Computed values

compound  space group  case  method  total spin moment per cell [μB]
SrInClBr2  P21/m  neutral Cl vacancy, 30-atom cell  HISS  1